## reaction MoF5(g) + 5/8 Si2Cl6(g) + 15/8 H2(g) → Mo(s) + 5/4 SiF4(g) + 15/4 HCl(g)
RPBE//rev-vdW-DF2 results
remark: this method missed its lab check, putting depositions too far uphill
electronic contribution to the reaction energy: -2.61 eV
Gibbs free energy of reaction at 200 °C and 1 bar partial pressure of each gas: -3.39 eV
Gibbs free energy of reaction at 300 °C and 1 bar partial pressure of each gas: -3.56 eV
Gibbs free energy of reaction at 400 °C and 1 bar partial pressure of each gas: -3.72 eV

## reaction Ru(EtCp)(dmpd)(g) + 2 CH3OH(g) → Ru(s) + 7 C2H4(g) + 2 CO(g), dmpd: 2,4-dimethylpentadienyl
r2SCAN+rVV10//rev-vdW-DF2 results
remark: this method missed its lab check, putting depositions too far uphill
electronic contribution to the reaction energy: 6.11 eV
Gibbs free energy of reaction at 200 °C and 1 bar partial pressure of each gas: 0.79 eV
Gibbs free energy of reaction at 300 °C and 1 bar partial pressure of each gas: -0.20 eV
Gibbs free energy of reaction at 400 °C and 1 bar partial pressure of each gas: -1.17 eV